DFT results

Q: What does HSE06 on r2SCAN geometries (VASP) give for C-site Sb at the (111) ISF in C (Fd-3m, cubic) (charge 0, with its carrier, as in a heavily doped crystal) (remark: not checked against measurements; the cell has little or no gap)?
A: The segregation energy at the site closest to the fault plane (negative = bound) is -0.567 eV.

Q: What does PBEsol on r2SCAN geometries give for Ta-site V at the energy barrier top for 1/2[1-11] shear on (110) in Ta (Im-3m, cubic) (remark: not checked against measurements; this method finds another magnetic state)?
A: The E<sub>seg</sub> at the near-fault site favoured by r2SCAN but not by this method, negative for binding is -0.012 eV.

Q: What does RPBE on r2SCAN geometries give for V on Ru's site at the antiphase boundary on (110) in RuAl (Pm-3m) (with a shift of 1/2[1-11], after sliding sideways from the ideal structure) (remark: not checked against measurements; the guest's magnetic state differs between sites)?
A: The segregation energy at the site closest to the fault plane (negative = bound) is -0.175 eV.

Task: estimate the BEEF-vdW on rescaled rev-vdW-DF2 geometries result for Ga in place of one Sc atom in the top plane of the Sc-terminated ScSi(010) surface (axes c < a < b) (remark: the same calculation in rev-vdW-DF2 missed its lab check on pure metals; run without spin, though it may be magnetic; reference state: run without spin, though it may be magnetic).
Answer: segregation energy E<sub>seg</sub> with respect to the same type of site at a depth of 4.8 Å (negative if this site is favoured) -1.06 eV

Task: estimate the RPBE on r2SCAN geometries result for Fe on Au's site at the top of the slip by 1/6[11-2] on (111) in Au (Fm-3m) (remark: not checked against measurements).
Answer: segregation energy at the site closest to the fault plane (negative = bound) 0.059 eV and ΔE<sub>seg</sub> (most favorable site near the fault, negative = segregation favored) 0.003 eV

Q: What does r²SCAN give for Ti-site Fe at the energy barrier top for 1/3[-12-10] shear on (10-10) in Ti (P6<sub>3</sub>/mmc, hexagonal) (remark: not checked against measurements; this method probably overstates the magnetism)?
A: The segregation energy at the site closest to the fault plane (negative = bound) is -0.029 eV and the ΔE<sub>seg</sub> (most favorable site near the fault, negative = segregation favored) is -0.287 eV.

Q: What does PBEsol on rescaled r2SCAN geometries (VASP) give for Cu interstitial at the (111) coherent twin boundary in BP (F-43m, cubic) (a rotation twin, charge +1) (remark: not checked against measurements; uncertain by about 0.005 eV from the potential step across the fault)?
A: The minimum segregation energy over sites in the planar fault, for the side of the polar fault on which the defect has the lower energy, negative if bound to the fault is 0.043 eV and the minimum segregation energy over sites near the planar fault, for the side of the polar fault on which the defect has the lower energy, negative if bound to the fault is -0.001 eV.

Task: estimate the r²SCAN result for Ru_Hf at the (0001) I2 stacking fault in Hf (P6<sub>3</sub>/mmc, hexagonal) (remark: not checked against measurements; a lower structure may be missing).
Answer: segregation energy at the site closest to the fault plane (negative = bound) 0.025 eV and ΔE<sub>seg</sub> (most favorable site near the fault, negative = segregation favored) -0.177 eV

Q: What does r²SCAN give for the Hf vacancy at the coherent twin boundary through the cations on (111) in HfN (Fm-3m) (remark: not checked against measurements; the reference site may not be converged)?
A: The segregation energy at the site closest to the fault plane (negative = bound) is 1.371 eV and the ΔE<sub>seg</sub> (most favorable site near the fault, negative = segregation favored) is 0.342 eV.

Task: estimate the BEEF-vdW on rescaled rev-vdW-DF2 geometries result for antimony replacing one titanium atom 4.2 Å below the silicon-terminated (021) face of C49-TiSi<sub>2</sub> (axes a < c < b) (remark: the same calculation in rev-vdW-DF2 missed its lab check on pure metals; the real surface would probably be partly covered by its own adatoms; reference state: metastable, as a structure with a displaced host atom lies over 1 eV lower).
Answer: segregation energy E<sub>seg</sub> with respect to the same type of site at a depth of 4.5 Å (negative if this site is favoured) 0.18 eV

Q: What does r²SCAN give for Zn-site Hg at the (111) ISF in ZnS (F-43m, cubic) (charge 0) (remark: not checked against measurements)?
A: The segregation energy at the site closest to the fault plane (negative = bound) is -0.010 eV, the ΔE<sub>seg</sub> (most favorable site near the fault, negative = segregation favored) is -0.011 eV and the change in fault energy per 1% of sites, estimated for a dilute random solid solution is 0.0 mJ/m².

Q: What does r2SCAN (VASP) give for the Cu interstitial at a 1SSF(3,1) on (0001) in SiC (P6<sub>3</sub>mc, hexagonal) (4H polytype, Zhdanov numbers counted towards the Si face, charge +1) (remark: not checked against measurements; uncertain by about 0.005 eV from the potential step across the fault)?
A: The fault segregation energy, minimum-energy site near the middle of the polar fault, negative for attraction, relative to the guest's lower-energy side is 0.014 eV.